{"formula": "Zn2Ge3Ta2O13", "sg": "P-1", "case": "(101) surface", "xc": "r2SCAN", "surface formation energy [J/m2]": 1.1}